Within rev-vdW-DF2, As_Al in NiAl(110) (Al/Ni-terminated, site depth 2.1 Å) (remark: this method missed its lab check on pure metals) is found to have a formation energy of substitutional As at the Al site relative to AsH3(g) − 3/2 H2(g) and Al(s) of 0.61 eV and a ΔE_seg (this site minus the equivalent site at 4.2 Å depth) of -0.27 eV.
Within r2SCAN+rVV10, the 2-cation-layer free-standing (111) slab of cubic P-43m HfO2 (pristine surface) (remark: not checked against measurements; the film left that phase as it relaxed, and what it became depends on the search) is found to have a mean d(M–O_3c) at the surface of 2.21 Å, an average Bader charge of surface O_3c of -1.35 e, a mean d(M–O_4c) at the surface of 2.17 Å and an average Bader charge of surface O_4c of -1.32 e.
Within r2SCAN on HSE06 geometries, Cl at a substitutional site in diamond (carbon) (charge -2, spin 1/2, about Cs symmetry, nucleus: C with 4 C at 1.53 to 1.55 Å, 2.35 Å from the atom with the most spin) is found to have an atomic spin population (Voronoi partitioning) of 0.015 electrons.
H interstitial in amorphous In-Ga-Zn-O (In:Ga:Zn = 2:1:1) (mean of the values at the individual sites) was studied in DD-PBE0 (remark: a learned potential made the glass; not checked against measurements; some of its traps are shallow in r2SCAN, and may ionise in a larger cell), where its charge-state transition level (+/-) under the CBM equals -0.42 eV and its (+1/-1) charge transition level below the conduction band minimum, after any downhill hop in each charge state equals -0.44 eV.
the conversion of Ta(NH)Br2* to Ta(HBr)NBr* on N-terminated ε-TaN(10-11) was studied in r2SCAN+rVV10//rev-vdW-DF2 (remark: this method puts whole depositions too far uphill), where its ΔE of reaction with adsorbates at infinite separation equals 2.42 eV.
the aqueous cleavage of the Ti-N bond of Ti(OOH)(OH)2-NHTi(OH)3 (a cluster model of titanium nitride in peroxide) by HO2⁻ (keeping its O-O bond) (plus 3 explicit H2O, etchant conc. 1 M, route beginning with attachment of the incoming group to the metal) was studied in LC-ωPBE-D3(BJ)/SMD//B3LYP-D4 (remark: this method missed its lab check; includes the metal's uptake of water; the metal may hold too few waters; forms with a further bridge, which can be much lower, were left out), where its reactant-complex free energy at 25 °C, referenced to the free reactants equals -40.5 kJ mol⁻¹, its G_rel of the 1st intermediate (intact bond, new metal-bound group other than H2O, T = 25 °C, referenced to separated reactants) equals -33.0 kJ mol⁻¹, its Gibbs free energy change from the isolated reactants to the second transition state (involving 2 H transfers) at 25 °C equals -9.9 kJ mol⁻¹, its Gibbs free energy of the second intermediate (bond intact, new non-water ligand on the metal) relative to the separated reactants at 25 °C equals -49.4 kJ mol⁻¹, its ΔG‡ of TS3 for Ti–O formation with H transfer at 25 °C, measured from the separated reactants equals -40.7 kJ mol⁻¹ and its third-intermediate free energy relative to infinitely separated reactants (non-water ligand added to the metal, bond still intact, T = 25 °C) equals -63.8 kJ mol⁻¹.
the gas-phase dissociative ionization e⁻ + AlBr3(PMe3) → AlBr3 + PMe3⁺ + 2 e⁻ was studied in ωB97M-V//ωB97X-D3(BJ) (remark: not checked against measurements), where its thermochemical threshold at 0 K equals 9.36 eV.
Within transition-state theory on rev-vdW-DF2//r2SCAN+rVV10, the reaction [C2H5O]* + Ru(tmm)(CO)3 → [C2H5O]Ru(tmm)(CO)2* + CO (Ru(tmm)(CO)3 = tricarbonyl(trimethylenemethane)ruthenium) at a full inhibitor layer of ethanol (bound by EtOH → C2H5O* + ½ H2; 5.7 per nm²), less one molecule per cell, on bare Ru(0001) (1.57 nm² cell, gas at 10 Pa) (remark: not checked against measurements; from a constrained structure, not a true saddle; the top may be a constrained point on the way into the layer; with estimated vibrations) is found to have an Arrhenius Ea of the reaction from the adsorbed state at 250 °C of 0.58 eV, a log10 of the rate constant from the adsorbed state in s⁻¹ at 250 °C of 6.5, a decadic logarithm of the reverse reaction rate constant, k in s⁻¹, at 250 °C of 2.7 and a log10 of the probability of reaction per gas-surface collision at 250 °C of -8.9.
Ti on Ga's site in zinc-blende GaP in F-43m (charge +1) was studied in HSE (remark: from a small supercell, whose images affect the defect strongly), where its on-site IFC of Ti (isotropic) equals 13.7 eV/Å².
Within r2SCAN+rVV10, the band of the Si-Si stretch of SiH3 bonded to Si (one mode per cell) at the reacting site after the step Si2H6(g) → Si2H5* + H* (at neighbouring atoms of two dimers in one row (bare Ge and bare Ge)) on clean 2×1-reconstructed Ge(001) surface (2.6 nm² surface cell) (remark: the product may have lower forms) is found to have a harmonic frequency ω of 434 cm-1.
the reactant complex of the gas-phase reaction Ru(chd)(CO)2 + SiH3OH → RuH(OSiH3)(chd)(CO)2 (singlet; second reactant: a molecular model of a lone silanol, in its smallest model; surface modeled: silica; chd: 1,3-cyclohexadiene) was studied in ωB97X-D3(BJ), where its length of the H–O bond that is cleaved in the reaction equals 0.96 Å, its H-O MBO (bond broken on reaction) equals 0.93, its Ru–H distance (bond formed in the reaction) equals 3.65 Å, its Mayer bond order of the Ru–H bond formed in the reaction equals 0.00, its Ru–O distance (bond formed in the reaction) equals 3.37 Å and its Mayer bond order of the Ru–O bond formed in the reaction equals 0.00.
A free-standing (111) slab, 1.43 nm thick, of gold in Fm-3m, no. 225 (6-atomic-layer-thick film) was studied in RPBE on rescaled r2SCAN geometries (remark: not checked against measurements), where its per-atom excess energy E_exc vs. bulk (0 K) equals 0.083 eV per atom and its energy relative to bulk, normalised to the nominal surface area (T = 0 K) equals 0.52 J m⁻².
the surface reaction CC(O)O_ads → CO2_ads + C_ads over Mo(321) was studied in optB88-vdW//rev-vdW-DF2 (remark: the same calculation in rev-vdW-DF2 missed its lab check; the saddle has no imaginary mode on a rigid slab; the barrier may be too low, as DFT didn't follow the whole path), where its forward activation barrier from the adsorbed reactant equals 0.93 eV.
the gas-phase silylation CoCp2 + SiH4 → Co(SiH3)Cp + CpH was studied in ωB97M-V//ωB97X-D3(BJ), where its Eckart tunneling factor at the highest transition state (100 °C, doublet path) equals 1, its Eckart tunneling factor at the highest transition state (200 °C, doublet path) equals 1, its Eckart tunneling factor at the highest transition state (300 °C, doublet path) equals 1 and its Eckart tunneling factor at the highest transition state (400 °C, doublet path) equals 1.
A Cl atom (bonded to Zr; one of 4 alike) of intact adsorbed ZrCl4 on (101) face of alpha-cristobalite (SiO2) bearing 4.9 fluorine atoms per square nanometer (coverage 0.61 × 10¹⁴ cm⁻²) was studied in HSE06 ΔSCF on r2SCAN+rVV10 geometries (remark: not checked against measurements), where its Cl 2p3/2 CLS vs. Zr-bonded Cl in gas-phase ZrCl4 equals -0.79 eV.
the gas-phase ligand-exchange reaction RhCl(CO)2 + AlH(CH3)2 → RhH(CO)2 + Al(CH3)2Cl was studied in CCSD(T)//ωB97X-D3(BJ) (remark: not checked against measurements), where its enthalpy of reaction at 298 K equals -88.6 kJ mol⁻¹.
Within ωB97X-D3(BJ), the product complex of the gas-phase protolysis Al(CH3CH(CH3)O)(CH3)2 + HCl → Al(CH3)2Cl + CH3CH(CH3)OH (singlet state) is found to have a H–O distance (bond formed in the reaction) of 0.97 Å and a Mayer bond order of the H–O bond formed in the reaction of 0.93.
Within DFT-LDA, zinc blende AlN with B on 25% of the cation sites (stress-free, one quasi-random Al36B12N48 cell) (remark: not checked against measurements) is found to have a relative energy with respect to the wurtzite phase of 64.4 meV per formula unit.
molybdenum interstitial in amorphous SiBCN with 8% hydrogen (charge state q = +1, electron chemical potential at midgap, average over the cells' most stable sites) was studied in r²SCAN (remark: not checked against measurements; the glass is a bond-switching model; the guest binds to a flaw of the glass in some cells; the glass settled further in some cells), where its heat of solution relative to bulk Mo equals 1.09 eV and its solution energy relative to a free Mo atom equals -4.53 eV.
the dissociation of adsorbed CH3CHNCH3 into adsorbed CH3CNCH3 and H on the Al/Ir-terminated IrAl(110) surface was studied in RPBE//rev-vdW-DF2, where its forward activation barrier from the adsorbed reactant equals 0.43 eV and its transition-state energy relative to the gas-phase reactant equals 0.18 eV.
the Br-loss channel forming MoCl2⁻ in DEA to gaseous MoCl2Br was studied in r2SCAN-D4//ωB97X-D3(BJ) (remark: not checked against measurements), where its thermochemical threshold at 0 K equals 1.12 eV.
Within r2SCAN+rVV10, NF3 adsorbed at the fluorinated (10-10) face of wurtzite ZnO, 11.9 F per square nanometre (non-dissociative adsorption, θ = 0.75 nm⁻²) (remark: the surface is metastable, as it has a lower form; at best metastable, as a reacted form is lower in r2SCAN+rVV10) is found to have a substrate deformation energy E_def,sub of 0.04 eV, an adsorbate distortion energy of 0.01 eV, an adsorbate-surface interaction energy relative to the deformed fragments of -0.41 eV, an Ec^nl contribution to E_ads of -0.22 eV, a ΔZPE_ads of 0.03 eV and a highest harmonic ν̃ of the adsorbate of 1060 cm-1.
The reaction MoO2Cl2 → MoO2Cl* + Cl* at a full inhibitor layer of diethyl sulfide (bound by Et2S → C2H5S* + C2H5*; 2.2 per nm²), less one molecule per cell, on TiN(100) (clean surface) (lateral cell area 1.78 nm², under 10 Pa of gas) was studied in transition-state theory on rev-vdW-DF2//r2SCAN+rVV10 (remark: not checked against measurements; from a constrained structure, not a true saddle; the product can fall back, so it assumes a further step that takes 1 s; with estimated vibrations), where its lg(r_net / s⁻¹) per site, competing pathways excluded, T = 250 °C equals -4.7, its lg(r_net / s⁻¹) per site, competing pathways excluded, T = 400 °C equals -3.5 and its lg(r_net / s⁻¹) per site, competing pathways excluded, T = 550 °C equals -2.6.
the vapor-phase elimination of atomic H from SiHF2Cl to give SiF2Cl was studied in PBE0-D3(BJ)//ωB97X-D3(BJ) (remark: not checked against measurements), where its BDE(0 K) equals 3.92 eV.
Within r2SCAN+rVV10, wurtzite GaN with In on 25% of the cation sites (stress-free, one quasi-random Ga36In12N48 cell, single domain) is found to have a clamped-ion piezoelectric stress constant e33 of -0.85 C/m2, an e33, ionic part of 1.80 C/m2 and a clamped-ion elastic stiffness constant c33 of 418 GPa.
Interstitial Re in CoSi2 in Fm-3m was studied in RPBE (remark: not checked against measurements), where its defect formation energy relative to the lowest-energy Re site at the Co-rich limit where a native defect becomes spontaneous equals 0.04 eV, its defect formation energy relative to the lowest-energy Re site at the Si-rich limit where a native defect becomes spontaneous equals 0.00 eV and its relative formation energy of Re (most stable site = 0) at chemical potentials midway between the two limits equals 0.00 eV.
Within ωB97M-V//ωB97X-D3(BJ), the gas-phase reaction HfI4 + Si(OH)(OSiH3)3 → Hf(OSi(OSiH3)3)I3 + HI (second reactant: a molecular model of a lone silanol; surface modeled: silica) (remark: not checked against measurements; another of the model's groups binds in the highest saddle, which may lie too low) is found to have an enthalpy of activation at 298 K (singlet pathway, from separated reactants) of -23.6 kJ mol⁻¹.
Within scalar-relativistic r2SCAN, an isolated pair of neutral Ge and Rh atoms (lowest electronic state found, head-on collision, by centre-of-mass energy) (remark: not checked against measurements) is found to have a classical turning point at 1 eV of 1.688 Å, a classical turning point at 3 eV of 1.632 Å, a classical turning point at 10 eV of 1.505 Å, a classical turning point at 30 eV of 1.328 Å, a classical turning point at 100 eV of 1.095 Å and a classical turning point at 300 eV of 0.859 Å.
Within rev-vdW-DF2, a (10-10)-oriented vanadium disilicide surface in P6222, no. 180 (outer planes as cut: Si/Si2/V/Si2 at depths of 0.0/0.6/1.3/1.9 Å) (remark: not checked against measurements) is found to have an electron work function of 4.70 eV. In the lab, VSi2 (P6222) shows a work function of 3.2 eV (298 K).
Within r2SCAN ΔSCF on HSE06 geometries, an O atom (bonded to 3 Al at 1.73 to 1.89 Å; 1.8 Å from the defect's centre; 3.1 Å into the amorphous Al2O3 from the interface) at an O vacancy (charge +2; 1.9 Å into the amorphous Al2O3 from the interface) in a stack of a-HfO2 on a-Al2O3 (remark: atoms' shifts narrowly missed their lab check; one small model of the interface; includes a wider rearrangement of the stack; the band offset between the layers probably has the wrong sign) is found to have a ΔEB(O 1s) referenced to the average line position inside the a-HfO2 layer without the defect of 1.48 eV.
Within r2SCAN+rVV10//rev-vdW-DF2, CH2NH2/MoSi2(10-11) (hexagonal phase, Si termination) (remark: the same calculation in rev-vdW-DF2 missed its lab check; the surface itself rearranges) is found to have a formation energy w.r.t. CH4(g) + NH3(g) + H2(g) of 0.21 eV.
A Sn-vacancy complex (Sn_Si–V_Si) in silicon (charge 0, spin 1, about D3d symmetry, nucleus: Sn with 6 Si at 2.86 Å, part of the defect, 2.86 Å from the atom with the most spin) was studied in HSE (remark: the ground state is unsure; the isotropic part lacks core polarization), where its isotropic ¹¹⁹Sn hyperfine coupling constant A_iso equals 563 MHz and its axial hyperfine parameter b(¹¹⁹Sn) in A∥ = a + 2b equals -8.01 MHz.